Calculated properties

crystal  space group  theory  computed minimum direct band gap [eV]
monoclinic MgHg₂Se₂Te  Cm  DFT-r2SCAN  0.404